## hexagonal HfNTi₂ (101̄1) [No. 194]
r2SCAN results
surface energy σ: 2.12 J/m2

## trigonal Fe₄GaMn (101̄1) [No. 156]
r2SCAN results
surface energy σ: 2.06 J/m2

## LaMg3 [Fm-3m], (311) surface
r2SCAN+rVV10 results
surface energy σ: 1.06 J/m2

## orthorhombic Fe₅Ga₃ (010) [No. 65]
r2SCAN results
surface energy σ: 1.72 J/m2

## monoclinic Au₂CaSi (010) [No. 14]
r2SCAN results
remark: perhaps lowered by a distortion
surface energy σ: 0.87 J/m2

## orthorhombic Ba₃S₅Si (201) [No. 62]
r2SCAN results
surface energy σ: 0.48 J/m2

## orthorhombic Co₃GaMn₂ (001) [No. 65]
r2SCAN results
surface energy σ: 2.04 J/m2

## monoclinic Ba₄C₄F₂MgN₈ (100) [No. 14]
r2SCAN results
surface energy σ: 0.57 J/m2

## orthorhombic HgIn₄Se₃ (010) [No. 31]
r2SCAN results
surface energy σ: 0.25 J/m2

## Cs3(SH)S [P21/c], (001) surface
r2SCAN+rVV10 results
surface energy σ: 0.28 J/m2

## monoclinic Ni₇Ta₂ (001) [No. 12], no spin
r2SCAN results
surface energy σ: 2.67 J/m2

## Nb5Si3 [I4/mcm], (114) surface
r2SCAN results
surface energy σ: 2.56 J/m2

## tetragonal AuTa₈ (301) [No. 139]
r2SCAN results
surface energy σ: 2.60 J/m2

## tetragonal Ag₂MgSiTe₄ (110) [No. 82]
r2SCAN results
surface energy σ: 0.41 J/m2

## monoclinic S₃Ti (103̄) [No. 11]
r2SCAN+rVV10 results
surface energy σ: 0.33 J/m2

## ZrReSi [P-62m], (10-11) surface
r2SCAN results
surface energy σ: 2.86 J/m2